{"compound": "CsMgBr3", "space_group": "P63/mmc", "system": "(11-20) surface, ending in Br over CsMgBr, from the bulk band edges", "method": "r²SCAN+rVV10", "ionization potential [eV]": 6.93}